Calculated properties

Task: estimate the PBEsol ΔSCF on r2SCAN+rVV10 geometries result for a C atom (bonded to 3 F and C; C-F 1.34 to 1.35 Å, C-C 1.52 Å) of intact adsorbed hexafluoroacetylacetone (enol) on bare Ir(111) (coverage 0.98 per nm²) (remark: not checked against measurements).
Answer: core-level C 1s binding-energy shift (relative to C bonded to 3 F and C in gaseous Hhfac, 1.34, 1.34, 1.34 and 1.52 Å from its heavy neighbours, after adding the adsorbate-free surface's work function) -2.01 eV

Q: What does r2SCAN ΔSCF on r2SCAN+rVV10 geometries give for a C atom (bonded to H and 2 N; C-N 1.31 to 1.37 Å) of intact adsorbed 1,2,4-triazole on dehydrated a-SiO2 (strained, exposed Si sites, 1.4 free OH nm⁻²) (adsorbed at an areal density of 0.69/nm²) (remark: not checked against measurements; one small patch, and a learned potential made the glass; the surface is metastable, as it has a lower form)?
A: The core-level C 1s binding-energy shift (relative to C bonded to H and 2 N in gaseous triazole, 1.32 and 1.36 Å from its heavy neighbours) is 1.64 eV, the initial-state part of the C 1s shift (relative to C bonded to H and 2 N in gaseous triazole, 1.32 and 1.36 Å from its heavy neighbours) is 2.47 eV and the final-state (screening) part of the C 1s shift (relative to C bonded to H and 2 N in gaseous triazole, 1.32 and 1.36 Å from its heavy neighbours) is -0.83 eV.

Q: What does HSE06 ΔSCF on r2SCAN+rVV10 geometries give for a C atom (in CH3; bonded to 3 H, and to Al of the surface) of reacted SiMe3(NMe2) (split into C4H12NSi (on Al and N) and CH3 (on Al)) on bare AlN(10-10) (coverage 1.08 per nm²) (remark: not checked against measurements; other products may be lower)?
A: The ΔEB(C 1s) relative to C bound to one Si and 3 H in gaseous (CH3)3SiN(CH3)2 is -1.69 eV.

Q: What does PBEsol ΔSCF on r2SCAN+rVV10 geometries give for a C atom (in CH3; bonded to 3 H, and to 3 Ru of the surface) of reacted AlMe2Cl (split into CH3Al (on Ru), CH3 (on Ru) and Cl (on Ru)) on bare (0001)-oriented ruthenium surface (adsorbed at an areal density of 0.99/nm²) (remark: not checked against measurements; other products may be lower)?
A: The C 1s binding energy plus the adsorbate-free surface's work function, minus the 1s binding energy of C bonded to 3 H and Al in gaseous AlMe2Cl is -0.58 eV.

Task: estimate the r2SCAN ΔSCF on r2SCAN+rVV10 geometries result for a C atom (in C3H7Cl2Si; bonded to 2 H, C and Si) of the adsorbed product of the step N-H* + Si(nPr)Cl3 → N-Si(nPr)Cl2* + HCl on β-Si3N4(0001) with 6.0 NH2 and 6.0 NH per nm² (coverage 0.67 per nm²) (remark: not checked against measurements; the product may have lower forms).
Answer: core-level C 1s binding-energy shift (relative to C bonded to 2 H, C and Si in gaseous Si(nPr)Cl3) -1.92 eV, initial-state part of the C 1s shift (relative to C bonded to 2 H, C and Si in gaseous Si(nPr)Cl3) -1.04 eV and final-state (screening) part of the C 1s shift (relative to C bonded to 2 H, C and Si in gaseous Si(nPr)Cl3) -0.88 eV

Task: estimate the PBEsol ΔSCF on r2SCAN+rVV10 geometries result for a C atom (bonded to 2 H and 2 C; one of 2 alike) of intact adsorbed butanal on hydroxylated monoclinic HfO2(-111) surface (2.3 terminal OH/nm², 2.3 bridging OH/nm²) (adsorbed at an areal density of 0.76/nm²) (remark: not checked against measurements; a bond of the surface opens).
Answer: core-level C 1s binding-energy shift (relative to C bonded to 2 H and 2 C in gaseous butanal, 1.52 and 1.52 Å from its heavy neighbours) -1.21 eV

Task: estimate the r2SCAN ΔSCF on r2SCAN+rVV10 geometries result for a C atom (in C8H23N4Zr; bonded to H and N, and to 3 W of the surface) of reacted Zr(NMe2)4 (split into C8H23N4Zr (on W) and H (on W)) on bare (110)-oriented tungsten surface (adsorbed at an areal density of 0.88/nm²) (remark: not checked against measurements; other products may be lower).
Answer: ΔBE(C 1s) vs. C bonded to 3 H and N in Zr(NMe2)4(g), after adding the work function Φ of the adsorbate-free surface -1.62 eV, initial-state part of the C 1s shift (relative to C bonded to 3 H and N in gaseous Zr(NMe2)4, after adding the adsorbate-free surface's work function) 2.12 eV and final-state (screening) part of the C 1s shift (relative to C bonded to 3 H and N in gaseous Zr(NMe2)4, after adding the adsorbate-free surface's work function) -3.74 eV

Q: What does r2SCAN ΔSCF on r2SCAN+rVV10 geometries give for a C atom (in C2H6In; bonded to 3 H and In, and to Ti of the surface) of reacted InMe3 (split into C2H6In (on Si and Ti) and CH3 (on Si)) on bare C54-phase TiSi2(001) (adsorbed at an areal density of 0.64/nm²) (remark: not checked against measurements; the thin slab distorts; the surface is metastable, as it has a lower form; other products may be lower)?
A: The work-function-corrected C 1s BE shift (adsorbate-free surface Φ added) relative to C coordinated to 3 H and one In in trimethylindium (TMI) vapor is -1.65 eV, the initial-state part of the C 1s shift (relative to C bonded to 3 H and In in gaseous InMe3, after adding the adsorbate-free surface's work function) is 0.86 eV and the final-state (screening) part of the C 1s shift (relative to C bonded to 3 H and In in gaseous InMe3, after adding the adsorbate-free surface's work function) is -2.51 eV.

Task: estimate the PBEsol ΔSCF on r2SCAN+rVV10 geometries result for a C atom (in C4H10Ga; bonded to 2 H, C and Ga, and to Mo of the surface) of reacted GaEt3 (split into C4H10Ga (on Mo) and C2H5 (on Mo)) on bare (110)-oriented molybdenum surface (adsorbed at an areal density of 0.89/nm²) (remark: not checked against measurements; other products may be lower).
Answer: core-level C 1s binding-energy shift (relative to C bonded to 2 H, C and Ga in gaseous GaEt3, after adding the adsorbate-free surface's work function) -1.04 eV

Task: estimate the r2SCAN ΔSCF result for tantalum at the silicon position (Ta_Si) in 4H-SiC (space group P6_3mc) (4H polytype, charge +1, on the Si site with 4 C at 1.88 to 1.89 Å, atom: C with 3 Si at 1.88 to 1.89 Å and 1 Ta at 2.02 Å, 2.0 Å from the defect) (remark: such values missed their lab check).
Answer: ΔEB(C 1s) relative to the same site in the perfect lattice 0.30 eV, ΔEB(C 1s) relative to the perfect-crystal C site average 0.27 eV, initial-state contribution to the C 1s core-level shift relative to the same site in the perfect crystal 0.45 eV and final-state relaxation contribution to the C 1s BE shift from the perfect-lattice value at the same site -0.15 eV

Task: estimate the RPBE ΔSCF on r2SCAN+rVV10 geometries result for a C atom (bonded to 2 F and C, and to Ru of the surface; one of 2 alike) of intact adsorbed hexafluorobutadiene on bare RuAl (110) substrate (adsorbed at an areal density of 1.00/nm²) (remark: not checked against measurements; at best metastable, as a reacted form is lower).
Answer: ΔBE(C 1s) vs. C bonded to 2 F and C in C4F6(g) after adding Φ of the adsorbate-free surface -3.55 eV

Task: estimate the RPBE ΔSCF on r2SCAN+rVV10 geometries result for a C atom (bonded to H and 2 C; one of 2 alike) of intact adsorbed pyrrole on clean CoSi2(111) with the surface stacking sequence Si/Co/Si (adsorbed at an areal density of 0.91/nm²) (remark: not checked against measurements).
Answer: core-level C 1s binding-energy shift (relative to C bonded to H and 2 C in gaseous pyrrole, after adding the adsorbate-free surface's work function) -0.34 eV